Ce3Th4O14 (cerium thorium oxide) (C2/m) | r²SCAN | computed VBM–CBM gap: 2.11 eV